{"compound": "orthorhombic ordered Zr0.5Ti0.5Pb", "space_group": "Pmma", "system": "+1% uniaxial strain along [100]", "method": "PET-OMat-S (machine-learned potential)", "energy relative to the unstrained cell [meV/atom]": 0.197, "uniaxial stress, positive in tension [GPa]": 0.268}
{"compound": "AuInSn3", "space_group": "Cc", "system": "-0.5% biaxial strain in the (100) plane", "method": "revPBE", "remark": "doubtful", "energy relative to the unstrained cell [meV/atom]": 0.251}
{"compound": "orthorhombic Ti-W-Ru compound Ti2WRu3", "space_group": "Cmmm", "system": "-1.5% uniaxial strain along [100]", "method": "PET-MAD-S 1.6 (machine-learned potential)", "energy relative to the unstrained cell [meV/atom]": 2.070, "uniaxial stress, positive in tension [GPa]": -2.950}
{"compound": "monoclinic ordered Ge0.5Si0.5O2", "space_group": "C2", "system": "+0.75% biaxial strain in the (001) plane", "method": "PET-OMat-S (machine-learned potential)", "energy relative to the unstrained cell [meV/atom]": 0.415, "mean in-plane stress, positive in tension [GPa]": 0.523}
{"compound": "monoclinic ordered Ge0.5Si2.5N4", "space_group": "Pm", "system": "+0.8% biaxial strain in the (001) plane", "method": "PET-OMat-S (machine-learned potential)", "energy relative to the unstrained cell [meV/atom]": 1.823, "mean in-plane stress, positive in tension [GPa]": 3.316}
{"compound": "HfTi3Si4", "space_group": "Pmn21", "system": "-1.5% biaxial strain in the (001) plane", "method": "PW91", "energy relative to the unstrained cell [meV/atom]": 7.204, "mean in-plane stress, positive in tension [GPa]": -5.013}
{"compound": "orthorhombic ordered Sn0.4Si0.6", "space_group": "Imm2", "system": "-0.5% biaxial strain in the (100) plane", "method": "GFN1-xTB (tight binding)", "energy relative to the unstrained cell [meV/atom]": 0.459, "mean in-plane stress, positive in tension [GPa]": -0.639}
{"compound": "tetragonal V-Pd-Cu-Mg compound V3PdCu3Mg", "space_group": "P4mm", "system": "+2.4% biaxial strain in the (001) plane", "method": "PBEsol", "energy relative to the unstrained cell [meV/atom]": 4.853, "mean in-plane stress, positive in tension [GPa]": 2.328}
{"compound": "monoclinic HfGeTi2O8", "space_group": "P2", "system": "+2.4% biaxial strain in the (001) plane, other dimensions held", "method": "CHGNet 0.3.0+D3(BJ) (machine-learned potential)", "energy relative to the unstrained cell [meV/atom]": 18.57, "mean in-plane stress, positive in tension [GPa]": 9.647}
{"compound": "orthorhombic aluminium tantalate", "space_group": "Cmc21", "system": "+1.5% biaxial strain in the (001) plane", "method": "r2SCAN", "energy relative to the unstrained cell [meV/atom]": 5.359, "mean in-plane stress, positive in tension [GPa]": 4.822}
{"compound": "monoclinic ordered Sn0.5Si0.5O2", "space_group": "C2", "system": "-3% biaxial strain in the (001) plane", "method": "MACE-MPA-0 (machine-learned potential)", "energy relative to the unstrained cell [meV/atom]": 5.598, "mean in-plane stress, positive in tension [GPa]": -1.584}
{"compound": "ZrCd2", "space_group": "I4/mmm", "system": "+3% biaxial strain in the (001) plane, other dimensions held", "method": "PBEsol", "remark": "doubtful", "energy relative to the unstrained cell [meV/atom]": 19.29}